InAl4Sb2P3 (Cm) | PBEsol+D3(BJ) | energy relative to the composition-weighted average of InAl<sub>4</sub>Sb<sub>5</sub> and InAl<sub>4</sub>P<sub>5</sub> in their Cm forms 41.15 meV atom⁻¹